First-principles data

AuCuAl2 in P2/m | PBEsol | polycrystalline shear wave velocity 1.967 km/s | θD from the mean sound velocity 268.3 K
cubic RbK3Br4 in #221 | PBEsol | polycrystalline shear wave velocity 1.617 km/s | θD from the mean sound velocity 161.6 K
cubic K4IBr3 in #221 | PBEsol | polycrystalline shear wave velocity 1.601 km/s | θD from the mean sound velocity 158.6 K
cubic Hg4SeS3 in #215 | PBEsol | polycrystalline shear wave velocity 1.398 km/s | θD from the mean sound velocity 157.9 K
Na7LiS4 in P-43m | PET-OMAD-S (machine-learned potential) | polycrystalline shear wave velocity 2.909 km/s | θD from the mean sound velocity 344.2 K
SnPb3Te4 in Pm-3m | PBEsol | polycrystalline shear wave velocity 1.882 km/s | θD from the mean sound velocity 194.2 K
tetragonal InBN2 in #115, -0.5% biaxial strain in the (001) plane | PBEsol | polycrystalline shear wave velocity 4.212 km/s | θD from the mean sound velocity 652.8 K
CuAu-ordered AlGaAs2 in P-4m2 | PBEsol | polycrystalline shear wave velocity 3.029 km/s | θD from the mean sound velocity 353.1 K
tetragonal AlInP2 in #115 | PBEsol | polycrystalline shear wave velocity 3.205 km/s | θD from the mean sound velocity 375.6 K
tetragonal RbKCl2 in #123 | PET-OMAD-S (machine-learned potential) | polycrystalline shear wave velocity 1.901 km/s | θD from the mean sound velocity 196.6 K; vs observed: K0.5Rb0.5Cl (alloy, rock salt, Fm-3m): transverse speed of sound = 1.851 km/s (300 K, Hill average from single-crystal constants, resonance), Debye temperature = 191 K (300 K, from elastic constants, Hill average from single-crystal constants, resonance)
w-boron arsenide | PBEsol | polycrystalline shear wave velocity 4.985 km/s | θD from the mean sound velocity 682.2 K; vs observed: BAs (zincblende, F-43m): Debye temperature = 800 K
trigonal GeSi3 in #156, -1% biaxial strain in the (0001) plane | PBEsol | polycrystalline shear wave velocity 4.307 km/s | θD from the mean sound velocity 521.5 K
rhombohedral magnesium germanium nitride in #166, +1.6% uniaxial strain along [0001] | PBEsol | polycrystalline shear wave velocity 5.201 km/s | θD from the mean sound velocity 803.6 K
rhombohedral Mg2TiSnO6 in #146 | PET-OMAD-S (machine-learned potential) | polycrystalline shear wave velocity 4.021 km/s | θD from the mean sound velocity 604.1 K
tetragonal ScTiRu2 in #123 | PET-OMAD-S (machine-learned potential) | polycrystalline shear wave velocity 2.960 km/s | θD from the mean sound velocity 401.2 K
tetragonal Be2TeS in #115 | PET-OMAD-S (machine-learned potential) | polycrystalline shear wave velocity 3.465 km/s | θD from the mean sound velocity 436.0 K
Al2PAs in P-4m2 | PBEsol | polycrystalline shear wave velocity 3.731 km/s | θD from the mean sound velocity 443.9 K
wurtzite ZnS in P63mc, +0.5% uniaxial strain along [0001] | PBEsol | polycrystalline shear wave velocity 2.841 km/s | θD from the mean sound velocity 353.2 K; vs observed: unstrained ZnS (sphalerite, F-43m): transverse speed of sound = 2.56 km/s (mean value for mineral); unstrained ZnS (β (cubic), F-43m): Debye temperature = 340 K (single crystal)
AgAlS2 in P3m1, +1.5% uniaxial strain along [0001] | PBEsol | polycrystalline shear wave velocity 2.842 km/s | θD from the mean sound velocity 361.1 K
rutile germanium oxide, -1.2% biaxial strain in the (001) plane | PBEsol | polycrystalline shear wave velocity 4.658 km/s | θD from the mean sound velocity 734.4 K; vs observed: unstrained GeO2 (rutile, P42/mnm): transverse speed of sound = 4.85 km/s (polycrystal); unstrained GeO2 (tetragonal, P42/mnm): Debye temperature = 870 K
rhombohedral Y2LuB6 in #166 | PBEsol | polycrystalline shear wave velocity 4.997 km/s | θD from the mean sound velocity 722.6 K
tetragonal Na2BrCl in #123 | PET-OMAD-S (machine-learned potential) | polycrystalline shear wave velocity 2.214 km/s | θD from the mean sound velocity 253.1 K
orthorhombic Si2P2O in #36 | PBEsol | polycrystalline shear wave velocity 3.853 km/s | θD from the mean sound velocity 479.2 K
tetragonal InAl2PAs2 in #119 | PBEsol | polycrystalline shear wave velocity 2.955 km/s | θD from the mean sound velocity 341.8 K
cubic Ag4BrCl3 in #221 | PBEsol | polycrystalline shear wave velocity 1.186 km/s | θD from the mean sound velocity 145.7 K
orthorhombic NiCuAl in #44 | PBEsol | polycrystalline shear wave velocity 2.717 km/s | θD from the mean sound velocity 400.7 K
cubic BaPb3Se4 in #221 | PET-OMAD-S (machine-learned potential) | polycrystalline shear wave velocity 1.692 km/s | θD from the mean sound velocity 180.5 K
TaNbP2 in Pc | PBE | polycrystalline shear wave velocity 3.652 km/s | θD from the mean sound velocity 479.8 K
CuAu-type InGaP2 | PBEsol | polycrystalline shear wave velocity 2.992 km/s | θD from the mean sound velocity 350.5 K
CsRbBr2 in P4/mmm | PBE | polycrystalline shear wave velocity 1.302 km/s | θD from the mean sound velocity 119.6 K
Co2ZrSi2 in Fmmm | PBEsol | polycrystalline shear wave velocity 4.199 km/s | θD from the mean sound velocity 588.2 K
cubic CaMg3O4 in #221 | PBEsol | polycrystalline shear wave velocity 5.545 km/s | θD from the mean sound velocity 828.8 K